First-principles data

| crystal | space group | case | method | remark | computed E$_{gap}$ [eV] |
|---|---|---|---|---|---|
| LaOsSi$_{3}$ | I4mm | -1% (001) biaxial strain | HSE06 hybrid DFT | - | 0.0 |
| Hg5SSeTe3 | R3m | - | SOGGA | - | 0.0 |
| half-Heusler TiIrAs | F-43m | under 2 GPa pressure | HSE06 hybrid DFT | - | 1.7 |
| YAgCuIn | F-43m | - | HSE06 hybrid DFT | - | 0.0 |
| Al$_{3}$PAs$_{2}$ | I-4m2 | under 2 GPa pressure | HSEsol | - | 2.0 |
| ZnHgSn2O6 | R3 | - | HSE12+SOC | - | 2.6 |
| AlVO$_{4}$ | F-43m | under 4.5 GPa pressure | GW (G0W0 from PBE) | - | 6.6 |
| Mg$_{3}$Nb$_{2}$ | R-3m | - | DFT-LDA | - | 0.0 |
| LaCu$_{2}$In$_{3}$ | P6/mmm | - | optB86b-vdW | - | 0.0 |
| In$_{2}$Ga$_{2}$Al$_{2}$SbAs$_{5}$ | P1 | - | evGW@r²SCAN | - | 1.3 |
| Ti$_{2}$PdTe$_{3}$Se$_{3}$ | R3 | - | HSE12 | - | 0.5 |
| Nb$_{4}$AuC$_{2}$S | P-6m2 | - | HSE06 hybrid DFT | - | 0.0 |
| LaInS$_{2}$ | R-3m | - | vdW-DF3-opt2 | doubtful: the gap is so narrow that the bands may be crossed or inverted | 0.1 |
| Mg$_{2}$CdHg$_{4}$S$_{7}$ | R3m | biaxially strained by +1.5% in the (0001) plane, cell otherwise fixed | r2SCAN meta-GGA | - | 0.5 |
| TaBTe | R-3m | - | DFT-LDA | - | 0.0 |
| SrCdOSe | P6$_{3}$mc | in the BaCdOSe lattice | HSE06 hybrid DFT | - | 2.3 |